Simulation summary

[r²SCAN+U] Ca3Fe2Si4O14 in C2/c: maximum local magnetic moment = 3.89 μB, μ_0M_s = 0.00 T, energy of the lowest non-ferromagnetic order relative to the ferromagnetic state = -55 meV per magnetic atom
[r2SCAN] CuGa3O6 in No. 162: maximum local magnetic moment = 0.96 μB, μ_0M_s = 0.00 T, energy of the lowest non-ferromagnetic order relative to the ferromagnetic state = -6 meV per magnetic atom
[r²SCAN+rVV10] FePb2Sb in No. 12 (remark: the magnetic order is undecided): maximum local magnetic moment = 2.93 μB, magnitude of the spin polarisation of the Fermi-level density of states = 21 %
[r²SCAN+rVV10] AgInO(AsO4) in No. 62: maximum local magnetic moment = 0.44 μB, μ_0M_s = 0.00 T, energy of the lowest non-ferromagnetic order relative to the ferromagnetic state = -6 meV per magnetic atom